Calculated properties

beta-NiAs$_{2}$, +3.6% uniaxial strain along [010], other dimensions held; DFT (PBEsol); mean nearest-neighbour distance: 2.386 angstrom; minimum distance from Ni to its nearest neighbors: 2.386 angstrom; maximum distance from Ni to its first-shell neighbors: 2.389 angstrom
Fe$_{3}$Ni$_{2}$ [C2/m, No. 12], +1.2% biaxial strain in the (100) plane; DFT (PBEsol) (remark: doubtful: the cells may differ in a second way, such as a distortion that only some of them made, so their differences needn't come from the stated change); mean nearest-neighbour distance: 2.365 angstrom; minimum distance from Ni to its nearest neighbors: 2.326 angstrom; maximum distance from Ni to its first-shell neighbors: 3.099 angstrom; perpendicular strain ε$_{⊥}$ along the (100) normal: -1.690 %
YScPb [I4/mmm, No. 139], -2.25% biaxial strain in the (001) plane, other dimensions held; DFT (PBE); mean nearest-neighbour distance: 3.112 angstrom; minimum distance from Y to its nearest neighbors: 3.169 angstrom; maximum distance from Y to its first-shell neighbors: 3.592 angstrom
GaAlNAs [P$\bar{6}$m2, No. 187], on the lattice of GaAlNP; DFT (PBE); mean nearest-neighbour distance: 2.220 angstrom; mean bond length between the As site and its 5 nearest neighbours: 2.325 angstrom
AuCuSn2 [P-3m1], +3% biaxial strain in the (0001) plane, other dimensions held; DFT (PBEsol); mean nearest-neighbour distance: 2.698 angstrom; minimum distance from Au to its nearest neighbors: 2.618 angstrom; maximum distance from Au to its first-shell neighbors: 2.894 angstrom
CuPbF$_{6}$ [P$\bar{1}$, No. 2], +2.25% shear strain between [001] and [100]; DFT (PBEsol); mean nearest-neighbour distance: 1.972 angstrom; minimum distance from F to its nearest neighbors: 1.916 angstrom; maximum distance from F to its first-shell neighbors: 2.126 angstrom
Sr$_{3}$HfTi$_{2}$O$_{9}$ [P4/mmm, No. 123], +2% biaxial strain in the (001) plane, other dimensions held; DFT (PBE); mean nearest-neighbour distance: 2.164 angstrom; minimum distance from O to its nearest neighbors: 1.927 angstrom; maximum distance from O to its first-shell neighbors: 2.111 angstrom
HgGaSe$_{2}$Br [P2/m, No. 10], on the lattice of CdGaSe2Br; DFT (PBEsol); mean nearest-neighbour distance: 2.601 angstrom; mean bond length between the Hg site and its 6 nearest neighbours: 2.810 angstrom
KZnLaH6 [P3m1], +3% shear strain between [0001] and [1-100]; DFT (PBEsol); mean nearest-neighbour distance: 1.957 angstrom; minimum distance from H to its nearest neighbors: 1.782 angstrom; maximum distance from H to its first-shell neighbors: 1.849 angstrom
Pt3PdZn4 [Pmm2], +2.25% biaxial strain in the (001) plane, other dimensions held; DFT (PBEsol); mean nearest-neighbour distance: 2.635 angstrom; minimum distance from Pd to its nearest neighbors: 2.615 angstrom; maximum distance from Pd to its first-shell neighbors: 2.824 angstrom
MoReS$_{4}$, atomically thin sheet, -1.6% biaxial strain in its plane; DFT (PBE); mean nearest-neighbour distance: 2.392 angstrom; vertical distance between the top and bottom atoms: 3.333 angstrom; minimum distance from S to its nearest neighbors: 2.378 angstrom; maximum distance from S to its first-shell neighbors: 2.454 angstrom
ordered Sc$_{0.75}$Ga$_{0.25}$N [Cmmm, No. 65], on the lattice of Sc3InN4; DFT (PBE); mean nearest-neighbour distance: 2.256 angstrom; mean bond length between the Ga site and its 6 nearest neighbours: 2.276 angstrom